r2SCAN+rVV10 run on a-SiO2 (normal density, bond-switching model), reaction Si-O + H2 → Si-H + H-O of one molecule with one Si-O bond, representative scissile bond of 1.62 Å, attacked Si center 4-fold coordinated by O, departing O 2-fold by Si with a bond angle of 127° (remark: barely checked against measurements; the glass is a bond-switching model; probably about 0.2 eV too low, to judge by coupled cluster on molecules) finished: transition state energy E_TS (referenced to the free gas and pristine glass) = 2.66 eV, ΔE‡ relative to the molecule's lowest minimum beside the bond = 2.68 eV
r2SCAN on r2SCAN+rVV10 geometries run on GeSe in non-crystalline form, reaction Ge-Ge + H2S → Ge-SH + H-Ge of one molecule with one Ge-Ge bond, representative 2.6 Å Ge–Ge bond, attacked Ge with 3 Se + 1 Ge neighbours, leaving Ge with 2 Se + 1 Ge at 94° and 103° to the bond (remark: barely checked against measurements; a learned potential made the glass; probably about 0.2 eV too low, to judge by coupled cluster on molecules; the attacked bond doesn't fully break) finished: transition state energy E_TS (referenced to the free gas and pristine glass) = 2.24 eV
r2SCAN+rVV10 run on GeSe2 in non-crystalline form, reaction Ge-Se + HF → Ge-F + H-Se of one molecule with one Ge-Se bond, for cleavage of one 2.56 Å bond selected for a low transition-state energy, where the attacked Ge has 2 Se neighbors and the departing Se has 2 Ge neighbors, with an Ge–Se–Ge angle of 111° (remark: barely checked against measurements; a learned potential made the glass; other bonds change too; probably about 0.2 eV too low, to judge by coupled cluster on molecules) finished: transition state energy E_TS (referenced to the free gas and pristine glass) = 0.35 eV, ΔE‡ relative to the molecule's lowest minimum beside the bond = 0.50 eV
RPBE//r2SCAN+rVV10 run on β-Si3N4 (0001) slab with 6.0 surface NH2 and 6.0 surface NH per square nanometer, etch step (*N)2(*NH)Si(NH2) + HF(g) + MeOH(g) → (*N)2(*NH)SiF + CH3OH(g) + NH3(g) (HF replacing NH2, with MeOH as the proton's relay), 1.50 nm² surface cell (remark: r2SCAN+rVV10 missed its lab check on barriers) finished: E_TS − E_separated reactants = 0.66 eV, reverse reaction barrier with the products still adsorbed = 1.73 eV